We ran r²SCAN, from the Fermi surface on Sc3TiNi4 (P4/mmm) and found that its mean plasma frequency is 4.74 eV.

We ran r²SCAN, from the Fermi surface on Hf3GaN (Cmcm) and found that its mean plasma frequency is 4.09 eV.

We ran r²SCAN+rVV10, from the Fermi surface on Sr7Au5 (C2/m) and found that its mean plasma frequency is 2.43 eV.

We ran r²SCAN, from the Fermi surface on α-MoSi2 (I4/mmm) and found that its mean plasma frequency is 2.32 eV.

When Na2Sr4N (I41/amd) is calculated with r²SCAN, from the Fermi surface, the mean plasma frequency is 2.32 eV.

When Ti2ZnIn (P4/mmm) is calculated with r²SCAN, from the Fermi surface, the mean plasma frequency is 3.46 eV.

When FeB-type YPt (Pnma) is calculated with r²SCAN+rVV10, from the Fermi surface, the mean plasma frequency is 3.86 eV.

When Y2RuGe2 (C2/m) is calculated with a sum over the Fermi surface (r²SCAN on LDA's structure, without spin-orbit coupling), the mean plasma frequency is 2.12 eV, the lowest plasma frequency of any direction is 1.78 eV, the highest plasma frequency of any direction is 2.39 eV, the root-mean-square Fermi velocity is 2.46 10⁵ m/s, the resistivity times mean free path is 29.7 10⁻¹⁶ Ω m² and the resistivity times mean free path, along the best axis is 22.3 10⁻¹⁶ Ω m².